Task: estimate the LDA result for a (001)-oriented surface of Sr2CuO4 (I4/mmm) (film 6.0 angstroms in thickness).
Answer: work function φ 4.1 eV

Task: estimate the PBE result for a (11-20)-oriented surface of NiFe (R-3m) (film 7.4 angstroms in thickness) (remark: doubtful: it includes the strain energy of another functional's geometry).
Answer: surface energy 2.6 J/m^2